Calculated properties

compound & symmetry & case & theory & remark & result \\
\hline
RhAl-on-RhAl(110) ALD (thermal, Al/Rh-terminated starting surface, [RhCl(CO)2]2 → Al(CH3)2Cl → H2) & - & doses: 10 Pa for 2 s then 100 Pa for 10 s then 100 Pa for 10 s, with 5 s purges & a mean-field microkinetic model on RPBE//rev-vdW-DF2 (worse than guessing on published processes) & this model missed its lab check; growth from the precursor alone may be false; the model has no sink for the precursor's carbon, so any that stays limits growth; unlimited, CVD-like growth from an endless supply of gas; the amount may depend on the film's assumed reach & net growth per cycle (GPC) of Al at 400 °C 120 atoms/nm²; net growth per cycle (GPC) of Rh at 400 °C 120 atoms/nm² \\
a-HfO2 with an OH site density of 6.7 sites/nm² & - & reaction O-H* + benzaldehyde → O-(benzaldehyde·H)*, supercell area 1.19 nm², p_gas = 10 Pa & transition-state theory on rev-vdW-DF2//r²SCAN+rVV10 & this method missed its lab check on sticking probabilities; one patch of a glass that a learned potential made; with estimated vibrations & lg(k/s⁻¹) for the reaction starting from the adsorbed state, 250 °C 2.1 \\
gas-phase dissociative ionization e⁻ + c-C4HF7 → c-C4F7⁺ + H + 2 e⁻ & - & parent molecule: heptafluorocyclobutane & r²SCAN-D4//ωB97X-D3(BJ) & - & reaction threshold energy from thermochemistry at 0 K 14.10 eV \\
wurtzite AlN & P63mc & vanadium (V, which isn't a vacancy) on Al's site, charge +2, atom: Al with 4 N at 1.87 to 1.98 Å, 3.1 Å from the defect & HSE06 ΔSCF on r²SCAN geometries & such values missed their lab check, which had only other elements & Al 2p XPS chemical shift relative to the defect-free host 1.17 eV \\
4H-silicon carbide & No. 186 & Sb_C, substitution at the 2b Wyckoff site, 4-fold coordinated by silicon, mean distance 1.88 Å, chemical potentials set to those of the pure elements & rev-vdW-DF2 with HSE06 band edges & not converged with the cell's size; not checked against measurements & formation energy ΔEf with the Fermi level at the center of the bandgap 6.98 eV; defect charge state q (EF at midgap) 1 e \\
the gas-phase ion-pair formation e⁻ + c-C3F6O → C2F3O⁺ (SMILES F[C]1OC1(F)F) (rearranged) + CF3⁻ + e⁻ & - & parent molecule: hexafluoropropylene oxide & CCSD(T)//ωB97X-D3(BJ) & not checked against measurements & reaction threshold energy from thermochemistry at 0 K 10.34 eV \\
rutile TiO2 with 1 Al for Ti and 1 interstitial H in 8 formula units & - & lowest arrangement found, (110) film clamped to the lattice of IrO2, space group P1, the ideal rutile cell's axes a ≤ b & GGA-PBEsol & the same calculation in r2SCAN+rVV10 missed its lab check; the cell is polar, so this may be a frozen ferroelectric's response; r2SCAN+rVV10 missed a lab check of how strain shifts anatase's soft mode; undoped rutile TiO2 comes out much too soft & frequency of the soft mode polarized along a 140 cm-1; polar soft-mode frequency ωSM along b 80 cm-1; frequency of the c-polarised soft phonon 108 cm-1; relative contribution of the soft mode to the lattice dielectric constant along a 0.18; soft-mode fraction of the ionic dielectric constant along b 0.17; ratio of the soft-mode dielectric strength to the ionic permittivity along c 0.14 \\
hydrogenated amorphous silicon, with 10% H (modelled as H12Si108) & - & one N2 molecule, at one cell's lowest site, centred 2.77 Å from the nearest atom of the undisturbed glass, closest contact N to Si 2.77 Å, at rest & r²SCAN+rVV10 & a learned potential made the glass; for the intact gas, which may also react with the glass & atoms-in-molecules (AIM) net molecular charge -0.20 e; intramolecular bond distance 1.122 Å; greatest distance moved by any atom of the glass 0.15 Å; strain energy of the glass network 0.09 eV \\